Computed values

## Zr$_{8}$O$_{3}$N$_{2}$ (No. 12), (110) surface plane
r2SCAN meta-GGA results
γ$_{surf}$: 1.85 J/m²

## NbBe$_{8}$Cd$_{15}$O$_{24}$ (No. 1), (010) surface plane
r2SCAN meta-GGA results
γ$_{surf}$: 0.70 J/m²